crystal & symmetry & functional & remark & result \\
\hline
Co2NiCu & R-3m & r2SCAN & - & Im ε_inter at ħω = 3 eV 14; Im ε_inter at ħω = 5 eV 4.3 \\
NiInHfS3 & P-1 & r2SCAN & - & density of states at the Fermi level with spin-orbit coupling 0.19 per eV per atom \\
Ho2CrS4 & Pca21 & r2SCAN shifted to the HSE06 gap & 4f levels left out & calculated absorption onset relative to the band gap 0.30 eV; optical absorption edge at 10 μm⁻¹ (direct transitions only) 1.82 eV; α_direct at λ = 589 nm 22 per μm; theoretical maximum power conversion efficiency of a 0.5 μm thick solar cell from direct absorption 25.7 % \\
V6SnSi & Pm-3 & r2SCAN & - & volume-normalized absorption cross section of a small nanosphere in water (400–700 nm) 11 μm²/μm³; volume-normalized absorption cross section of a small nanosphere in water (700–1350 nm) 4.0 μm²/μm³ \\